DFT results

Rb2TiO3 (space group Cmcm) by r2SCAN, of the electrons alone, at long wavelengths → n 1.796, linear birefringence 0.162
magnesium tungsten oxide (Mg₃WO₆) (space group R3) by r2SCAN, of the electrons alone, at long wavelengths → n 1.959, linear birefringence 0.019